First-principles data

Formula, Space group, Case, Functional, Remark, Average bond length at the dopant site (7 nearest neighbors) [Å]
In3SbS6, P21/m, "substitutional Si impurity at the Sb site, 1 out of 4", r²SCAN, doubtful: the result may have an error that comes from the set-up or the analysis, 2.852
B20 NiSi, -, "substitutional C impurity at the Si site, 1 out of 16", r²SCAN, doubtful: the result may have an error that comes from the set-up or the analysis, 2.328